* Ba-Co-Ga compound BaCo2Ga5 (Immm): PET-OMat-S (machine-learned potential) lowest optical-branch frequency at the BZ center (negative for an imaginary mode) -27.44 cm^-1
* Ag2O4P (Fddd): GGA-PBEsol lowest optical-branch frequency at the BZ center (negative for an imaginary mode) 46.33 cm^-1